DFT results

At the DFT-HSE06 level, Hg on Zr's site in monoclinic ZrO2 (P21/c) (charge -1, spin 1/2, about C1 symmetry, nucleus: Zr with 7 O at 2.06 to 2.29 Å, 2.11 Å from the atom with the most spin) (remark: this charge is never the stable one) shows an e²qQ/h (⁹¹Zr) of -24.3 MHz, an asymmetry parameter η of 0.62, a Voronoi spin population of the atom of -0.005 electrons, a site-projected net spin of s character (PAW sphere) of -0.001 electrons and a d-orbital spin population in the atom's PAW sphere of -0.004 electrons.